Cd-doped SiGe (F-43m, 6.25% of Si sites substituted, 1.5×10²¹ cm⁻³), ordered alloy, periodic array of neutral dopants, at the undoped r2SCAN lattice, no spin-orbit coupling by LAK on r2SCAN geometries (remark: not checked against measurements; its carriers are neither clearly free nor bound; the valence band edge is ill-defined) -> calculated average position of the impurity-derived gap band with respect to the valence band top 0.16 eV, calculated in-gap impurity band minimum (energy above the VBM) -0.13 eV, calculated top of the impurity band in the band gap, measured from the valence band maximum 0.57 eV, filling fraction of the dopant-induced band in the gap 40 %, Cd-projected weight of the in-gap impurity band 14 %, total projected weight of the in-gap impurity states on Cd's neighbors 36 %
Bi-doped GaN (P63mc, 1.39% of N sites substituted, 6.1×10²⁰ cm⁻³), periodic array of neutral dopants, at the undoped r2SCAN lattice, no spin-orbit coupling by r2SCAN meta-GGA (remark: not checked against measurements) -> calculated average position of the impurity-derived gap band with respect to the valence band top 0.93 eV, calculated in-gap impurity band minimum (energy above the VBM) 0.82 eV, calculated top of the impurity band in the band gap, measured from the valence band maximum 1.04 eV, filling fraction of the dopant-induced band in the gap 100 %, Bi-projected weight of the in-gap impurity band 33 %, total projected weight of the in-gap impurity states on Bi's neighbors 18 %
2H-WSe<sub>2</sub>:Ge (P63/mmc, [Ge] = 6.7×10²⁰ cm⁻³, 2.08% of Se sites), bulk layered crystal, periodic array of neutral dopants, at the undoped r2SCAN+rVV10 lattice, no spin-orbit coupling by TASK on r2SCAN+rVV10 geometries (remark: not checked against measurements; the valence band edge is ill-defined) -> calculated average position of the impurity-derived gap band with respect to the valence band top 0.52 eV, calculated in-gap impurity band minimum (energy above the VBM) 0.46 eV, calculated top of the impurity band in the band gap, measured from the valence band maximum 0.64 eV, filling fraction of the dopant-induced band in the gap 0.0 %, Ge-projected weight of the in-gap impurity band 32 %, total projected weight of the in-gap impurity states on Ge's neighbors 26 %
Sb-doped GaN (P63mc, 1.39% of N sites substituted, 6.1×10²⁰ cm⁻³), periodic array of neutral dopants, at the undoped r2SCAN lattice, no spin-orbit coupling by r2SCAN meta-GGA (remark: not checked against measurements) -> calculated average position of the impurity-derived gap band with respect to the valence band top 0.71 eV, calculated in-gap impurity band minimum (energy above the VBM) 0.59 eV, calculated top of the impurity band in the band gap, measured from the valence band maximum 0.82 eV, filling fraction of the dopant-induced band in the gap 100 %, Sb-projected weight of the in-gap impurity band 36 %, total projected weight of the in-gap impurity states on Sb's neighbors 16 %